First-principles data

Crystal; Space group; Method; Theoretical direct gap Eg,dir [eV]; experimental value
GaInO₃; R32, #155; GW (G0W0@PBE); 2.782; GaInO3 (β-Ga2O3 type, C2/m): band gap = 3.3 eV (approximate)